DFT results

1. trigonal GaAl2PAs2 [P3m1]: hybrid DFT (HSE06) theoretical band gap 1.97 eV
2. B1 ytterbium telluride, lattice fixed to that of EuTe: revPBE+U theoretical band gap 0.00 eV; vs measured: unstrained YbTe (Fm-3m): band gap = 2.0 eV
3. BiSbSe2Te, 2D sheet, +4% uniaxial strain along the shortest lattice vector: hybrid DFT (HSE06) theoretical band gap 1.09 eV
4. Ni4GeSi3 [Pm], -1.5% biaxial strain in the (001) plane: DFT-PBE theoretical band gap 0.00 eV
5. hexagonal WN2 (tungsten dinitride) [P63/mmc]: DFT-PBEsol theoretical band gap 1.21 eV
6. InGaAlP3 [Imm2], +1% biaxial strain in the (001) plane: PBE0@PBE theoretical band gap 2.71 eV
7. orthorhombic MnS (manganese(II) sulfide) [Cmc21], lattice fixed to that of MnSe: r2SCAN0 theoretical band gap 4.72 eV
8. high quartz (silica), (11-20) in-plane biaxial strain of -2%: HSE06@PBE theoretical band gap 7.57 eV; vs measured: unstrained SiO2 (phase not stated): band gap = 9.0 eV (indirect)